First-principles data

Compound  Symmetry  System  Theory  Remark  Result
two-atom system of uncharged Cl and V in free space  -  different orbitals for different spins, lowest state found  scalar-relativistic LDA  unlike r2SCAN's  net number of unpaired spins (1.6 Å apart) 2
β-carborundum  -  aluminum interstitial, defect charge +3, carrier-phonon scattering not included  r2SCAN + T-matrix and Boltzmann transport  this method missed its lab check on dopants that give free carriers; the defect's scattering is probably a little low; may not be converged in the phonon mesh  threshold defect concentration (lowering the lattice thermal conductivity at 300 K by 10%) 7.2e+18 cm⁻³; threshold defect concentration (lowering the lattice thermal conductivity at 300 K by 50%) 1.6e+20 cm⁻³
a-Al$_2$O$_3$ on a-InGaZn$_4$O$_7$  -  In atom (bonded to 5 O at 2.04 to 2.40 Å; 6.6 Å into the amorphous InGaZn4O7 from the interface) in a stack  PBEsol ΔSCF on HSE06 geometries  atoms' shifts narrowly missed their lab check; one small model of the interface  core-level In 3d binding-energy shift (relative to the mean line inside the amorphous InGaZn4O7) 0.06 eV; initial-state part of the In 3d shift (relative to the mean line inside the amorphous InGaZn4O7) 0.07 eV; final-state (screening) part of the In 3d shift (relative to the mean line inside the amorphous InGaZn4O7) -0.01 eV
clean Mo(110) surface  -  1-hexene adsorbed, in-plane cell area 1.12 nm²  rev-vdW-DF2//r2SCAN+rVV10  this method missed its lab check on desorption  molecular adsorption energy (negative if bound) -2.02 eV
unsupported (010) nanosheet comprising 6 cationic layers of m-HfO$_2$ (P21/c)  -  1 HF adsorbed on each surface per 26 Å² cell  r2SCAN on r2SCAN+rVV10 geometries  not checked against measurements; sensitive to the arrangement of H  magnitude of the difference between its faces' vacuum levels 0.00 eV
reaction VOF$_3$(g) + e⁻ → VF$_3$⁺(g) + O(g) + 2e⁻  -  -  r2SCAN-D4//ωB97X-D3(BJ)  not checked against measurements  thermochemical threshold energy at 0 K 15.93 eV
gaseous Mo(PF3)2  -  name: bis(trifluorophosphine)molybdenum  ωB97X-D3(BJ)  a ground state's spin is unsure  Hirshfeld charge on the Mo atom 0.28 e; Hirshfeld charge on each trifluorophosphine ligand -0.15 e; Hirshfeld spin population on the Mo atom 1.82; Hirshfeld spin population on each trifluorophosphine ligand 0.10
rutile TiO2  P42/mnm  Ag on Ti's site, net spin 0 μB at charge -1 and 1 μB at charge -2, in a metastable form at charge -2  DD-r2SCAN + one-dimensional multiphonon theory with HSE06 coupling  the spin is unsure; a lower electronic state was found; depends on the cell's size; from an extrapolated curve; depends on where the coupling is taken; such values missed their lab check badly, and real capture can be far faster  direct multiphonon capture cross-section at 300 K (electron capture at charge -1) 2.1e-19 cm²
a 5-atom Mo cluster on Si(111), with one CH3 on each top Si atom  -  lowest form found, unreacted with the surface  rev-vdW-DF2  the same calculation in r2SCAN+rVV10 missed its lab check; an atom lies within the surface; includes the cost of raising sunken adatoms to the surface; rests on an intact structure that is metastable against reacting with the surface  binding energy per atom against isolated adatoms (positive if bound) 0.91 eV
decomposition of surface-bound NHN to surface-bound NH and nitrogen adatom on Ru(10-11)  -  -  harmonic transition-state theory on optB88-vdW//rev-vdW-DF2  the same calculation in rev-vdW-DF2 missed its lab check on barriers  log10 of the forward rate constant in s⁻¹ (200 °C) 8.7; log10 of the forward rate constant in s⁻¹ (300 °C) 9.5; log10 of the forward rate constant in s⁻¹ (400 °C) 10.1; log10 of the backward rate constant in s⁻¹ (300 °C, per site at unit coverages) -5.8
α-cristobalite SiO2(101) with 4.9 F per nm²  -  C atom (bonded to 3 H and Si; one of 3 alike) of intact adsorbed SiMe3(NMe2), coverage 0.61 per nm²  HSE06 ΔSCF on r2SCAN+rVV10 geometries  its lab check passed, but had no case like this  core-level C 1s binding energy (from the vacuum level of the adsorbate-free surface, calibrated to one measured line) 290.47 eV
gas-phase reaction AlMe2(SiMe3) → AlMe2 + SiMe3  -  -  a collision-limit estimate on r2SCAN-D4//PBE0-D3(BJ)  not checked against measurements  log10 of an upper bound on the high-pressure rate constant in s⁻¹ (200 °C) -11.1; log10 of an upper bound on the high-pressure rate constant in s⁻¹ (300 °C) -6.1; log10 of an upper bound on the high-pressure rate constant in s⁻¹ (400 °C) -2.5
amorphous In2O3  -  O atom (bonded to 4 In; 2.87 Å from the defect) at interstitial H (charge +1; as a hydroxyl; nearest metals In at 2.6 Å, In at 2.6 Å, In at 2.8 Å, In at 2.8 Å and In at 3.5 Å)  DFT-r2SCAN  such values missed their lab check; a learned potential made the glass  quadrupole coupling C_Q of ¹⁷O -2.05 MHz; field-gradient asymmetry η 0.77
dissociation of adsorbed cyclo[CCH(O)CH$_2$CH$_2$CCHCHCH] into cyclo[C(O)CCHCHCHCCH$_2$CH$_2$]* and H* on Rh(211)  -  -  RPBE//rev-vdW-DF2  not checked against measurements  reaction energy (each species adsorbed separately) -0.26 eV
reaction RuOCl$_2$(g) + e⁻ → RuOCl⁺(g) + Cl(g) + 2e⁻  -  -  PBE0-D3(BJ)//ωB97X-D3(BJ)  not checked against measurements; a ground state's spin is unsure  thermochemical threshold energy at 0 K 12.68 eV
gas-phase dissociation SiH3(tBu)⁺ → SiH3⁺ + tBu  -  -  ωB97M-V//ωB97X-D3(BJ)  not checked against measurements  dissociation energy at 0 K 2.39 eV
a-In–Ga–Zn–O with cation ratio In:Ga:Zn = 4:2:3  -  O atom (bonded to 1 In, 1 Ga and 2 Zn; 2.83 Å from the defect) at an O vacancy (charge +2; the missing O was bonded to 4 In; nearest metals In at 2.3 Å, In at 2.3 Å, In at 2.6 Å, In at 2.6 Å and In at 3.3 Å)  LAK on r2SCAN geometries  such values missed their lab check; a learned potential made the glass  quadrupole coupling C_Q of ¹⁷O -3.21 MHz
interstitial H in amorphous Ga-Zn oxide (Ga:Zn = 1:5)  -  150-atom sample no. 7  DD-PBE0 + transition-state theory with r2SCAN prefactors  a learned potential made the glass; the activation energy is too high, to judge by measurements  log10 of the defect's diffusivity in cm²/s (at 300 °C, Fermi level at the conduction band minimum, with trapping at charge -1) -13.2; log10 of the defect's diffusivity in cm²/s (at 400 °C, Fermi level at the conduction band minimum, with trapping at charge -1) -11.4
titanium disilicide  #63  Ti-rich by 0.2 at.%  r2SCAN + transition-state theory with r2SCAN vibrations  this method missed its lab check on diffusion in compounds; leaves out a mechanism that could be faster; a lower path may exist  Arrhenius activation energy at 300 °C of the net-transport (not tracer) diffusivity of Si (along c) 0.34 eV; log10 of the net-transport (not tracer) diffusivity of Si in cm²/s at 100 °C (along c) -9.3; log10 of the net-transport (not tracer) diffusivity of Si in cm²/s at 300 °C (along c) -7.5; log10 of the net-transport (not tracer) diffusivity of Si in cm²/s at 400 °C (along c) -7.1; prefactor of the net-transport (not tracer) diffusivity of Si (along c) 3e-05 cm²/s; activation volume of the net-transport (not tracer) diffusivity of Si (along c) 0.43 atomic volumes
interstitial H in amorphous InGaZnO4 (cooled at 3 K/ps)  -  mean over 3 sites with 1 In + 1 Ga around the site  DFT-HSE06  a learned potential made the glass; not checked against measurements; in r2SCAN it would probably ionise first at some sites; a larger cell would probably lower r2SCAN's barrier at most sites  lowest single-hop barrier (charge -1, from H on metal to a hydroxyl) 0.88 eV
ZrO$_2$ (polar orthorhombic, No. 29) doped with Ta on 6.25% of cation sites and N on 3.12% of anion sites  -  zero stress, single Zr$_{30}$Ta$_2$O$_{62}$N$_2$ SQS, single domain, axis 1 ∥ long axis, axis 3 ∥ P (fluorite reference)  DFT-PBEsol  not checked against measurements  piezoelectric constant e33 -1.50 C/m²; piezoelectric constant e31 -1.78 C/m²; piezoelectric constant e32 -1.87 C/m²; piezoelectric constant e15 -0.33 C/m²; piezoelectric constant e24 0.82 C/m²
gallium monoarsenide  -  tin atom occupying an arsenic lattice site, in the q = -1 charge state  DFT-r2SCAN  such values missed their lab check; one k-point can split like atoms by about 0.3 eV  initial-state As 3d binding-energy shift from the perfect crystal (mean over 3 atoms 4.0 Å from the defect's centre) -0.27 eV; initial-state As 3d binding-energy shift from the perfect crystal (mean over 9 atoms 4.1 Å from the defect's centre) -0.27 eV
amorphous Al$_2$O$_3$ surface with an OH density of 7.2 nm⁻²  -  Mo(CO)6 adsorbed on a full inhibitor layer of methanesulfonic acid (bound by MeSO3H + OH* → CH3SO3* + H2O; 3.6 per nm²), less one molecule per cell,, in-plane cell area 1.11 nm²  transition-state theory on r2SCAN+rVV10  not checked against measurements; one patch of a glass that a learned potential made; the slab has a lower form; with estimated vibrations  Arrhenius activation energy of molecular desorption (250 °C) 0.64 eV; log10 of the prefactor of molecular desorption in s⁻¹ (250 °C) 16.4; log10 of the rate constant of molecular desorption in s⁻¹ (150 °C) 8.8; log10 of the rate constant of molecular desorption in s⁻¹ (250 °C) 10.3; log10 of the rate constant of molecular desorption in s⁻¹ (350 °C) 11.3
Σ5 (210)[001] symmetric tilt grain boundary in rutile SnO2  -  -  DFT-r2SCAN  may depend on the cell's size  radius of the largest interstitial hole, to the nearest nucleus 2.26 Å